[r²SCAN+rVV10] FeSi₂ (#225), (1 1 0) facet, 3.8 Å thick film (remark: doubtful: it includes the strain energy of another functional's geometry): surface energy σ = 1.80 J/m^2
[r²SCAN+D3(BJ)-ATM] Ca₃PdIn₃Sn₂ (#189), (101̄0) facet, 6.5 Å thick film: surface energy σ = 0.97 J/m^2
[PET-OMAD-S (machine-learned potential)] LaYAgCu (F-43m), (110) surface, 7.6 Å film: surface energy σ = 0.84 J/m^2
[MACE-MPA-0 (machine-learned potential)] SrLa₂ (#139), (1 1 0) facet, 7.9 Å thick film: surface energy σ = 0.50 J/m^2
[r²SCAN+SOC] ZrNi₂Al₅ (#139), (1 0 0) facet, 8.0 Å thick film (remark: doubtful: it includes the strain energy of another functional's geometry): surface energy σ = 1.91 J/m^2
[PET-OMat-S (machine-learned potential)] Au₃Cu₇ (#12), (1 0 0) facet, 13.3 Å thick film: surface energy σ = 1.31 J/m^2
[PBEsol] Hf₅Ru₄Zn (#123), (1 0 1) facet, 12.6 Å thick film: surface energy σ = 2.87 J/m^2
[SOGGA] V3WAl2C2 (P3m1), (11-20) surface, 7.3 Å film (remark: doubtful: it includes the strain energy of another functional's geometry): surface energy σ = 3.23 J/m^2
[r²SCAN] MnIr₃Al₂ (#164), (101̄0) facet, 7.3 Å thick film (remark: doubtful): surface energy σ = 2.66 J/m^2
[MACE-MPA-0 (machine-learned potential)] Ba₂SrZn (#99), (1 1 0) facet, 5.7 Å thick film: surface energy σ = 0.30 J/m^2
[r²SCAN+D3(BJ)+SOC] SrBiAs (#63), (0 0 1) facet, 6.5 Å thick film (remark: doubtful: it includes the strain energy of another functional's geometry): surface energy σ = 0.64 J/m^2
[PET-OMat-S (machine-learned potential)] Co₂PdNi₅ (#160), (112̄0) facet, 3.8 Å thick film: surface energy σ = 2.16 J/m^2
[HSE06] NaRuBi₂O₆ (#14), (0 0 1) facet, 8.0 Å thick film (remark: not the ground state): surface energy σ = 0.61 J/m^2
[SevenNet-0 (machine-learned potential)] YTlSSe (#186), (112̄0) facet, 8.0 Å thick film: surface energy σ = 0.51 J/m^2
[r²SCAN] BaOsCoO6 (P312), (11-20) surface, 5.1 Å film: surface energy σ = 0.54 J/m^2
[MEAM (force field)] Pt2Al3 (P-3m1), (11-20) surface, 4.2 Å film: surface energy σ = 1.10 J/m^2
[WC] Pt₂AuAg₈ (#12), (1 0 0) facet, 21.0 Å thick film (remark: doubtful: it includes the strain energy of another functional's geometry): surface energy σ = 1.85 J/m^2
[r²SCAN+SOC] NiAs-type IrSb, (112̄0) facet, 12.0 Å thick film (remark: doubtful: it includes the strain energy of another functional's geometry): surface energy σ = 1.10 J/m^2
[HSE06] CsAgTeCl₆ (#149), (112̄0) facet, 3.5 Å thick film (remark: doubtful: it includes the strain energy of another functional's geometry): surface energy σ = 0.23 J/m^2
[PET-OMAD-S (machine-learned potential)] K₂CdSbH (#11), (0 1 0) facet, 9.6 Å thick film: surface energy σ = 0.33 J/m^2
[LDA] AgHg₂AlS₄ (#121), (1 0 0) facet, 5.8 Å thick film (remark: doubtful: it includes the strain energy of another functional's geometry): surface energy σ = 0.59 J/m^2
[TM] MgNiSi (#62), (0 1 0) facet, 7.9 Å thick film (remark: doubtful: it includes the strain energy of another functional's geometry): surface energy σ = 1.74 J/m^2
[r²SCAN] SrPtAuAl₅ (#44), (1 0 0) facet, 6.2 Å thick film: surface energy σ = 1.19 J/m^2
[LDA] orthorhombic TlO₄Cl (#62), (0 0 1) facet, 11.2 Å thick film (remark: doubtful: it includes the strain energy of another functional's geometry): surface energy σ = 0.14 J/m^2